DFT results

r2SCAN meta-GGA run on Cu [Fm-3m], Al-C pair (Al on Cu's site and interstitial C), 108-site supercell, 4.04 Å apart, sharing 1 host neighbour, C beside 6 Cu finished: shortest carbon-copper distance = 1.90 Å